Computed values

Crystal & Space group & Case & Functional & Remark & Surface energy [J/m²] \\
\hline
Ta4W5(10-10) & P-3m1 & slab thickness = 15.7 Å & DFT (PBEsol) & - & 3.63 \\
Ag5Cu4(10-10) & P31m & slab thickness = 12.4 Å & DFT (PBEsol) & - & 1.25 \\
AsIrSb(010) & P21/c & slab thickness = 9.5 Å & DFT (PBEsol) & - & 1.39 \\
CsCaBr3 & Cmcm & (100) surface, 4.3 Å film & PET-MAD-S 1.6+D3(BJ) (machine-learned potential) & - & 0.32 \\
AlO4Sr2(100) & I4/mmm & slab thickness = 9.4 Å & BLYP & doubtful: it includes the strain energy of another functional's geometry & 0.86 \\
Ga2HfNb2(100) & P4/mbm & slab thickness = 17.5 Å & vdW-DF-C09 & doubtful: it includes the strain energy of another functional's geometry & 2.88 \\
BaSn2Ge2 & I4/mmm & (100) surface, 9.8 Å film & DFT (r2SCAN) & - & 0.36 \\
Cu2MoTi5(100) & I4/mmm & slab thickness = 11.1 Å & DFT (PBEsol) & - & 2.11 \\
Ba9Ga4(110) & I4/m & slab thickness = 9.4 Å & optB88-vdW & doubtful: it includes the strain energy of another functional's geometry & 0.57 \\
Ba2PN3 & Cmcm & (110) surface, 5.5 Å film & PET-OMat-S (machine-learned potential) & - & 0.69 \\
AsCu2SSe2(010) & Cmc21 & slab thickness = 3.7 Å & PET-OMat-S (machine-learned potential) & - & 0.11 \\
CaLaPd4Ga2 & P-6m2 & (11-20) surface, 6.5 Å film & DFT (r2SCAN) & - & 1.10 \\